Simulation summary

When the carbon-containing Σ = 3 (112)[1$\bar{1}$0] symmetrical tilt boundary in face-centred cubic Ir (solute in interstitial positions, 2.76 per nm² of boundary area) is calculated with r²SCAN, the smallest distance between an carbon atom and any iridium atom is 2.04 angstrom, the Bader charge of the C solute is -0.58 e and the segregation-induced normal expansion of the grain boundary, relative to the undecorated boundary is 0.08 angstrom.

When the band of the rock of NH2 bonded to Si (mixed with the Si-N stretch of NH2 bonded to Si; motion of the slab's own bonds; the lower in wavenumber of 2 such; one mode per cell) at the reacting site after the step N-H* + N-Hf(NH2)3* → (N)2Hf(NH2)2* + NH3 (earlier: HfCl4 binds at N-H and loses Cl as HCl, then NH3 replaces the grafted group's Cl with NH2, releasing HCl (three times)) on β-Si$_3$N$_4$(0001) surface terminated with 6.0 NH$_2$ and 6.0 NH per nm² (lateral cell size 1.5 nm²) is calculated with GGA-PBEsol (remark: not checked against measurements; the product may have lower forms; less sure, as it couples to atoms that were held), the out-of-plane IR intensity per cell is 24 km/mol.

When lithium at the gallium position adjacent to calcium at the gallium position (LiGa–CaGa) in wurtzite GaN (P6$_3$mc) (charge -2, spin 1/2, about Cs symmetry, nucleus: N with 2 Ga at 1.90 Å, 1 Li at 2.07 Å and 1 Ca at 2.19 Å, with the most spin) is calculated with HSE, the isotropic hyperfine parameter A$_{iso}$ of ¹⁴N is 28.4 MHz, the nitrogen-14 anisotropic hyperfine parameter (A∥ − a)/2 is 37.8 MHz, the C$_Q$(¹⁴N) is 4.94 MHz, the EFG asymmetry (V$_{xx}$ − V$_{yy}$)/V$_{zz}$ is 0.60, the Voronoi atomic spin population ρ is 0.822 electrons and the site-projected net spin of s character (PAW sphere) is 0.020 electrons.

We ran LAK on r²SCAN geometries on a Ga atom (bonded to 4 O; to 5 O without the defect; 2.42 Å from the defect) at an O vacancy holding two H (charge 0; as two H on metals; the missing O was bonded to 3 Ga and 1 Zn; nearest metals Ga at 1.7 Å, Ga at 2.0 Å, Ga at 2.4 Å, Zn at 2.7 Å and Ga at 3.5 Å) in amorphous In-Ga-Zn oxide (In:Ga:Zn = 1:4:1) (remark: such values missed their lab check; a learned potential made the glass) and found that its ⁷¹Ga C_Q is 13.5 MHz.

When S migration by the interstitial mechanism in Co (P63/mmc) (ferromagnetic, at the highest saddle for diffusion in three dimensions, S next to 9 Co) is calculated with RPBE, the net Bader charge of sulfur is -0.64 e, the V$_{Bader}$(S) is 11.7 Å3, the atomic magnetic moment of sulfur is 0.01 Bohr magnetons and the change in total magnetic moment relative to the perfect crystal is -3.0 Bohr magnetons.

We ran LDA on r²SCAN+rVV10 geometries on an antipolar o-HfO$_2$ (100) film (Pbca, freestanding, 6 cation layers thick) (10.0 × 5.2 × 5.0 Å cell setting, surface peroxide formed by adding 1 O per face per 26 Å² cell) (remark: not checked against measurements; the bare film is only metastable) and found that its oxygen adsorption energy E$_{ads}$ per adatom in the peroxo configuration, with respect to the clean film and O$_2$ (exothermic if negative) is -0.039 eV.

We ran HSE on cadmium at the germanium position (CdGe) in rutile GeO$_2$ (charge 0, spin 1, about D2h symmetry, nucleus: O with 2 Ge at 1.84 Å and 1 Cd at 2.04 Å, 2.04 Å from the atom with the most spin, mean of 2 alike) and found that its ¹⁷O HFC principal value A$_{ii}$ (lowest in magnitude) is -13.4 MHz, its intermediate-magnitude principal value of the ¹⁷O hyperfine tensor is -14.1 MHz, its oxygen-17 hyperfine interaction tensor eigenvalue farthest from zero is -67.2 MHz and its core correction A$_{1c}$ to the ¹⁷O Fermi-contact hyperfine coupling is 14.7 MHz.

We ran HSE on a vacant silicon site adjacent to zirconium at the silicon position (VSi–ZrSi) in alpha-quartz SiO$_2$ (spin-polarized, total moment 1 μB at charge state +1 and 0 μB at charge state 0) (remark: such energies were too low in their lab check) and found that its vertical photoluminescence energy for electron capture at charge +1 is 4.78 eV and its vertical photoionization energy for hole emission from charge state +1 is 3.04 eV.

When the C-doped Σ3 (111)[1$\bar{1}$0] coherent twin grain boundary of fcc Rh (solute in interstitial positions, 5.33 per nm² of boundary area) is calculated with PBEsol + Landauer transport (remark: the same calculation in r2SCAN missed its lab check on pure metals' clean boundaries; the solute hardly binds there; the solute's site lies off the boundary plane; may not be converged), the change in specific resistance relative to the clean grain boundary is 0.154 fΩ m², the specific resistance is 0.232 fΩ m², the mean electron reflection probability is 33.8 % and the G/A (Landauer) is 1.456 ×10¹⁵ S/m².

When Ge–Ge bond rupture on H₂O attack in aqueous medium (germanium represented by the cluster Ge(OH)$_2$F–GeH$_3$) (associative pathway in pure water, 3 extra explicit H2O) is calculated with ωB97M-V/SMD//B3LYP-D4 (remark: this method missed its lab check; a structure keeps a stray imaginary mode), the electronic energy of the exit-channel complex relative to the separated-reactant asymptote is -15.5 kJ/mol.

When the band of the symmetric Mo-N stretch of N bonded to two C and two Mo (mixed with the motion of the slab's own bonds; one mode per cell) at the reacting site before the step NMe2* → NMe* + CH3* (earlier: NMe2 is adsorbed alone) on bare Mo(110) (1.1 nm² cell) is calculated with r²SCAN+rVV10 (remark: not checked against measurements), the out-of-plane IR intensity per cell is 2.0 km/mol.

We ran DFT-LDA on ZrSe$_2$ under ZrSSe (Se-Zr-S from the bottom), AbC BaC-stacked bilayer (site order bottom to top, uppercase = anion, coherently strained layers) (remark: not checked against measurements; rough, as the gap is nearly or fully closed) and found that its energy difference relative to the AbC AcB stacking configuration is 3.70 meV per unit cell, its d$_{int}$ (distance between the layers' facing atomic planes) is 2.929 angstrom, its out-of-plane potential difference (top minus bottom, in vacuum) is -59.7 mV, its interlayer shear mode frequency in the rigid-layer approximation is 14.4 1/cm and its ω$_{LBM}$ (rigid layers) is 36.4 1/cm.

When hafnium at the lead position (HfPb) in rock-salt PbSe (at the chemical-potential limit giving the lowest formation energy, Δμ(Hf) = -1.96 eV, Δμ(Pb) = 0 eV (elemental references)) is calculated with r²SCAN+rVV10 with HSE06 band edges + a hydrogenic model with r²SCAN's band mass (remark: not checked against measurements), the E$_f$(q = +1, E$_F$ = E$_{VBM}$) is -0.19 eV and the E$_f$(q = 0, E$_F$ = E$_{VBM}$) is 0.53 eV.

We ran DD-r²SCAN on tellurium on a lattice site adjacent to gallium on a lattice site (TeSi–GaSi) in diamond cubic Si (Fd$\bar{3}$m) (spin-polarized, total moment 0 μB at charge state +1 and 1 μB at charge state 0) (remark: depends on the cell's size; such values missed their lab check) and found that its PL FWHM (0 K, electron capture, initial charge +1) is 0.05 eV and its spectral width of the emission at T = 0 K (h⁺ capture, initial q = 0) is 0.06 eV.

When an O vacancy in the near-interface region of SiO$_2$ on strained Si$_{0.75}$Ge$_{0.25}$(001) (matched to Si) (0.9 Å into the Si0.75Ge0.25 from interface 1, total charge 0, reaction: among the atoms of Si-Si + NH3, a step that breaks N-H and forms Si-H) is calculated with r²SCAN (remark: one path at one site in one model; not checked against measurements), the energy of reaction (final minus initial state) is -0.40 eV.

We ran PBEsol on rescaled r²SCAN geometries on a freestanding 3.06-nm-thick (100)-oriented thin film of cubic RuSi (Pm$\bar{3}$m) (21 atomic planes, top and bottom surfaces terminated by silicon) (remark: not checked against measurements) and found that its excess energy with respect to bulk at 0 K with diamond-cubic silicon as the reference for surplus atoms is 0.110 eV atom⁻¹ and its excess energy normalized by nominal surface area (T = 0 K, extra atoms referred to diamond-phase Si) is 2.19 J/m^2.